Simulation summary

At the LDA level, monolayer GeSe in the SnS structure (with -4% biaxial strain applied, after relaxing an initially polar structure) (remark: not checked against measurements) shows an E_v vs. top-surface vacuum level of -3.650 eV and an E_CBM w.r.t. the vacuum above the top surface of -3.494 eV.